compound; symmetry; case; functional; remark; result
the gas-phase dissociative electron attachment e⁻ + MoCl4(NH2) → MoCl4 + NH2⁻; -; -; B2GP-PLYP-D3(BJ)//ωB97X-D3(BJ); not checked against measurements; 0 K thermochemical threshold energy 1.65 eV
rhodium aluminide (RhAl); Pm-3m, cubic; suspended (110)-oriented film, 4 nm in thickness,, 19 atomic layers thick, [001] transport at 300 K, states projected onto atom-centered spheres; r²SCAN; -; "proportion of the total ballistic conductance G_bal on the Al and Rh atoms of plane 7 from the top 4.8 %; proportion of the total ballistic conductance G_bal on the Al and Rh atoms of plane 8 from the top 4.9 %; proportion of the total ballistic conductance G_bal on the Al and Rh atoms of plane 9 from the top 4.8 %; proportion of the total ballistic conductance G_bal on the Al and Rh atoms of plane 10 from the top 4.8 %"
HfSiO4; I41/amd; F on O's site, charge +1; r²SCAN; -; "Bader charge on a single Si atom at 1.7 Å from the defect centre 3.19 e; Bader charge on a single Hf atom at 2.3 Å from the defect centre 2.73 e; Bader charge on a single O atom at 2.4 Å from the defect centre -1.49 e; Bader charge on a single Hf atom at 2.5 Å from the defect centre 2.74 e; Bader charge on a single O atom at 2.5 Å from the defect centre -1.49 e; average Bader charge of 4 O atoms 2.7 Å from the defect center -1.48 e"
α-quartz SiO2; P3221; interstitial Ir, charge +1, spin 1, about C2 symmetry, nucleus: Ir with 2 O at 2.08 Å, part of the defect and with the most spin; HSE06; -; "spin density integrated over the atom's Voronoi cell 1.693 electrons; s-orbital spin population in the atom's PAW sphere 0.677 electrons; site-projected net spin of p character (PAW sphere) 0.006 electrons; d-projected spin magnetization within the atom's PAW sphere 1.388 electrons"
cobalt monosilicide (CoSi); P213, cubic; O hopping between interstitial positions; PBEsol + harmonic transition-state theory on rescaled r2SCAN geometries and vibrations; "not checked against measurements; most of the impurity would be trapped at vacancies, so a measured diffusivity would be lower"; "log₁₀ D (D in m²/s) at 100 °C -19.1; log₁₀ D (D in m²/s) at 400 °C -13.6; log₁₀ D (D in m²/s) at 800 °C -11.0; activation energy for diffusion from the Arrhenius slope at 400 °C 0.93 eV; common logarithm of the diffusion frequency factor D₀ in m²/s at 400 °C -6.6"
gaseous GaCl(NMe2); -; name: chloro(dimethylamido)gallium; binary-encounter-Bethe (BEB) theory on Hartree-Fock orbitals with an ωB97M-V threshold; not checked against measurements; "Maxwell-averaged electron ionisation rate coefficient ⟨σv⟩ at T_e = 2 eV 4.1e-16 m³/s; Maxwell-averaged electron ionisation rate coefficient ⟨σv⟩ at T_e = 3 eV 3e-15 m³/s; Maxwell-averaged electron ionisation rate coefficient ⟨σv⟩ at T_e = 5 eV 1.9e-14 m³/s; Maxwell-averaged electron ionisation rate coefficient ⟨σv⟩ at T_e = 10 eV 9.5e-14 m³/s"
aqueous [Ga(HO2)3(H2O)2]; -; "trigonal bipyramidal, singlet, ligand bound by 3 O, protonated at O ×3; ligand, in any protonation state: peroxide"; B3LYP-D4/C-PCM with no outer waters; -; "Ga-O(ligand) coordination bond length 1.898 angstrom; shortest Ga–O(water) distance 2.053 angstrom; longest Ga–water bond distance 2.067 angstrom"
single F-for-O substitution in an amorphous oxide with cation composition In:Ga:Zn = 10:1:1; -; n-type limit (E_F at the CBM), ½F2 and ½O2 reservoirs, O site with pre-defect bonds to In of 2.09, 2.15, 2.26 and 2.42 Å; HSE06; "a learned potential made the glass; not checked against measurements; one site in one model"; formation energy at charge +1 -1.41 eV
aqueous cleavage of the Si-O bond of Si(SiH3)3-OH (a cluster model of silicon) by HF2⁻; -; extra explicit waters: 3, etchant: 1 M, mechanism: direct (no adduct), path: alternative to the lowest found; PBE0-D3(BJ)/SMD//B3LYP-D4; this method missed its lab check; activation free energy at 25 °C (largest rise from the reactants or any earlier minimum) 64.8 kJ/mol
AlN in the flat-layer P6_3/mmc-type hexagonal structure (planarity imposed), 8.33% of cation sites occupied by Sc; -; lattice-matched in plane to wurtzite (0001), biaxially strained by +2%, one SQS supercell (Al44Sc4N48); r²SCAN; not checked against measurements; "unit-cell dimension a 3.208 angstrom; unit-cell parameter c 4.331 angstrom"
As substituting for Si at the Σ5 (310)[001] symmetric tilt grain boundary in diamond-cubic Si; -; charge state +1, one solute atom per 0.94 nm²; PBEsol; "not checked against measurements; no finite-size charge correction"; impurity segregation energy from substitutional solution in bulk silicon, energetically most favourable site (negative if bound) -0.13 eV
an isolated pair of neutral Zn and Cs atoms; -; lowest electronic state found, relative to the separate atoms; scalar-relativistic CCSD(T); not checked against measurements; "V(r = 1.6 Å) 18.83 eV; V(r = 1.8 Å) 10.21 eV; V(r = 2 Å) 5.936 eV; V(r = 2.2 Å) 3.643 eV; V(r = 2.4 Å) 2.319 eV; V(r = 2.6 Å) 1.530 eV"
the reaction Ni(dmap)2* → Ni(CH3N(CH3)CH2C(CH3)O)(dmap)* + H* on Ni-terminated δ-Ni2Si(100) (axes b < a < c); -; dmap: 1-dimethylamino-2-propoxide; r2SCAN+rVV10//rev-vdW-DF2; this method puts whole depositions too far uphill; ΔE_rxn (species adsorbed separately) -0.58 eV
alpha-Al2O3; R-3c; Fe on Al's site, charge -1, spin 2, about C1 symmetry, nucleus: Al with 6 O at 1.82 to 1.99 Å, 3.16 Å from the atom with the most spin; DD-PBE0 on HSE06 geometries; the isotropic part lacks core polarization; "isotropic ²⁷Al HFCC 1.42 MHz; axial part b of the aluminum-27 hyperfine interaction (A∥ = A_iso + 2b) 0.65 MHz"
the reactant complex of the gas-phase ligand exchange SiH3N(CH3)2 + AlH(CH3)2 → SiH4 + Al(N(CH3)2)(CH3)2; -; singlet; ωB97M-V//ωB97X-D3(BJ); not checked against measurements; ΔH(298 K) relative to separated reactants -101.4 kJ/mol
the gas-phase dissociative ionization e⁻ + SiF4(NHMe2) → SiF3(NHMe2)⁺ + F + 2 e⁻; -; -; PBE0-D3(BJ)//ωB97X-D3(BJ); not checked against measurements; 0 K thermochemical threshold energy 11.68 eV
Ba-doped SrTiO3 perovskite (3 Ba replacing Sr per 8 f.u.); -; one quasi-random cell, stress-free, space group Cm, pseudocubic axes a ≤ b ≤ c, single domain at 0 K and fixed strain; PBEsol; "the same calculation in r2SCAN+rVV10 missed its lab check; seems to include a switch that may be irreversible; the cell is polar, so this may be a frozen ferroelectric's response; omits the quantum motion that keeps real SrTiO3 non-polar"; "secant permittivity along a between ±1 MV/cm 266; field-induced polarization along a at 1 MV/cm (stiffer sense) 8.22 μC/cm²; energy stored per unit volume at 1 MV/cm along a, in the less easily polarised sense 3.53 J/cm³; polarization change ΔP along a under 1 MV/cm applied in the dielectrically softer sense 38.67 μC/cm²; ESD at 1 MV/cm along a (softer bias polarity) 3.81 J/cm³"
ScNiP; Pnma, orthorhombic; relaxed using the r2SCAN functional, b the shortest axis and c the longest; HSE06; "its Fermi surface is small, so slight doping could change this greatly; this method found a gap on its coarse mesh, which may be false"; areal ballistic conductance for transport normal to the (111) plane 0.0193 ×10¹⁵ S/m²
near-interface O vacancy in Al2O3/Si(001); -; 6.7 Å into the amorphous Al2O3 from interface 1, the upper (001) face of Si against Al2O3, at a site bonded to 3 Al, Fermi level at the VBM of Si, against O2 molecules; HSE06; "one site in one model; not checked against measurements"; formation energy of the defect with charge q = 0 5.55 eV
Ag at the Σ3 (111)[1-10] symmetric tilt grain boundary in bcc Mo; -; replacing Mo, 2.91 solute atoms per nm²; r²SCAN; -; "minimum Ag–Mo separation 2.86 angstrom; Bader charge of the Ag solute -0.56 e; expansion normal to the boundary relative to the clean boundary 0.04 angstrom"
gas-phase reaction TiCp2Me2 + SiH4 → TiCp2HMe + SiH3Me; -; -; transition-state theory on PBE0-D3(BJ); not checked against measurements; "log10 k_eff (s⁻¹) per molecule at 100 Pa co-reactant pressure and 200 °C -10.6; log10 k_eff (s⁻¹) per molecule at 100 Pa co-reactant pressure and 300 °C -8.6; log10 k_eff (s⁻¹) per molecule at 100 Pa co-reactant pressure and 400 °C -7.1"
a-InGaZnO (In:Ga:Zn = 4:2:3); -; "O atom (of a hydroxyl; neighbours Zn at 2.12 Å (which has 5 O), In at 2.24 Å (6 O), In at 2.31 Å (6 O); H at 0.996 Å; 1.0 Å from the defect) at interstitial H (charge -1; as a hydroxyl; nearest metals In at 2.3 Å, In at 2.5 Å, Zn at 2.5 Å, In at 2.6 Å and In at 2.8 Å)"; HSE06 on r2SCAN geometries; "such values missed their lab check; a learned potential made the glass; metals trap two of the electrons, and in HSE06 such forms are almost never as stable as charge +1"; "electric quadrupole coupling constant C_Q of the O-17 nucleus -4.16 MHz; η_Q 0.74"
zinc-blende SiGe; -; interstitial vanadium atom, ordered alloy, lowest-energy configuration for each charge state; HSE06; "the spin is unsure; not checked against measurements"; "trap level E_t − E_v (+/0) 1.05 eV; pressure coefficient of the (+1/0) transition level relative to the valence band maximum -39 meV/GPa; pressure coefficient of E_C − ε(+1/0) 21 meV/GPa"
aqueous cleavage of the Si-O bond of Si(OPO(OH)2)(OSiH3)2-OSiH3 (a cluster model of SiO2) by HF; -; 1 M etchant, 3 more waters treated explicitly, associative channel; ωB97M-V/SMD//B3LYP-D4; this method missed its lab check; "activation free energy at 25 °C (largest rise from the reactants or any earlier minimum) 34.0 kJ/mol; log10 of the pseudo-first-order Eyring rate constant per bond in s⁻¹ at 25 °C and 1 mol/L etchant 6.8; decimal logarithm of the second-order Eyring rate coefficient per bond in dm³ mol⁻¹ s⁻¹ at 25 °C and infinite dilution 7.3"